First-principles data

We ran GGA-PBE on tetragonal YScAlN3 (I4mm, no. 107) and found that its volume is 12.0 Å³/atom.
When monoclinic ZrMo3Se3Te5 (Pm, no. 6) (+1.5% (001) biaxial strain) is calculated with PBE+D3(BJ), the volume is 23.5 Å³/atom.
We ran MACE-MPA-0+D3(BJ) (machine-learned potential) on KScHf2O6 (Amm2) and found that its volume is 13.8 Å³/atom.
When InSn (P63/mmc) (+0.5% biaxial strain in the (11-20) plane) is calculated with MACE-MPA-0 (machine-learned potential), the volume is 29.7 Å³/atom.